{"formula": "GdAg24InRh6F48", "sg": "P-1", "xc": "HSE06", "calculated band gap [eV]": 2.72}
{"formula": "BeSiAs2", "sg": "Pca21", "xc": "HSE06", "V/N [Å³ per atom]": 18.8}
{"formula": "ThCo5", "sg": "P6/mmm", "xc": "r2SCAN", "crystallographic density D_x [g/cm^3]": 10.31, "cohesive energy of the solid [eV atom⁻¹]": 4.96, "Fermi-level density of states [per eV per atom]": 0.92}
{"formula": "HoGa2", "sg": "Imma", "xc": "HSE06", "crystallographic density D_x [g/cm^3]": 8.45, "signed distance to the hull of all other phases (positive above) [meV/atom]": 27}
{"formula": "MgBeSn2P4", "sg": "I-4", "case": "(100) facet", "xc": "r2SCAN", "surface energy σ [J m-2]": 0.94}
{"formula": "RhPd3ZnIn3", "sg": "P4/nmm", "xc": "r2SCAN", "crystallographic density D_x [g/cm^3]": 10.57, "signed distance to the hull of all other phases (positive above) [meV/atom]": 29, "cohesive energy of the solid [eV atom⁻¹]": 3.84, "Fermi-level density of states [per eV per atom]": 0.32}
{"formula": "Ca2C3", "sg": "C2/m", "xc": "r2SCAN+rVV10", "rigidity modulus [GPa]": 46, "Young's modulus [GPa]": 117}
{"formula": "Nd4SmTbTa2N8", "sg": "C2", "xc": "r2SCAN", "V/N [Å³ per atom]": 14.5}
{"formula": "MgCdS2", "sg": "Pna21", "xc": "HSE06", "calculated smallest direct band-gap energy E_g,dir [eV]": 3.38}
{"formula": "ordered Ge0.125Si0.875", "sg": "P63mc", "xc": "r2SCAN", "rigidity modulus [GPa]": 67, "Young's modulus [GPa]": 162}
{"formula": "Ta2Os", "sg": "I4/mmm", "case": "(105) facet", "xc": "r2SCAN", "surface energy σ [J m-2]": 2.93}
{"formula": "Pd4Pt4Ga", "sg": "I4/mmm", "xc": "r2SCAN", "formation enthalpy [eV atom⁻¹]": -0.21}
{"formula": "Sc2CrZrGe4Se12", "sg": "C2", "case": "(100) facet", "xc": "r2SCAN+rVV10", "ionization potential [eV]": 5.45}
{"formula": "Sc2CSe", "sg": "R-3m", "xc": "r2SCAN", "bulk modulus B [GPa]": 122}
{"formula": "Pt14Te25", "sg": "Cm", "xc": "r2SCAN+D4", "formation enthalpy [eV atom⁻¹]": -0.41}
{"formula": "Co18Ge17B", "sg": "Imm2", "xc": "r2SCAN", "formation enthalpy [eV atom⁻¹]": -0.02}